DFT results

Crystal & Symmetry & Case & Method & Result \\
\hline
Cd$_{2}$SbBr & No. 122 & - & AMSET without the carriers' screening of phonons (r2SCAN's bands fitted to HSE06's, with spin-orbit coupling) & Seebeck coefficient with 10¹⁹ electrons per cm³ at 900 K by AMSET -188 μV/K; rate at which polar phonons scatter electrons in the pure crystal at 900 K 184.3 per ps; share of polar phonons in the pure crystal's scattering of electrons at 900 K 96 %; conductivity with 10¹⁹ electrons per cm³ at 900 K by AMSET 87 S/cm \\
ordered Mg$_{0.8}$Cd$_{0.2}$Se & No. 36 & temperature: 900, bands: hse06, carriers: electrons, doping: 19 & AMSET without the carriers' screening of phonons (r2SCAN's bands fitted to HSE06's, with spin-orbit coupling) & Seebeck coefficient with 10¹⁹ electrons per cm³ at 900 K by AMSET -244 μV/K; peak power factor with electrons at 900 K by AMSET 3.6 μW/(cm K²); peak power factor with electrons at 900 K by AMSET along the best axis 3.8 μW/(cm K²); ratio of the best axis's peak power factor with electrons at 900 K by AMSET to the worst axis's at that doping 1.1; peak figure of merit with electrons at 900 K for an assumed lattice 0.26 \\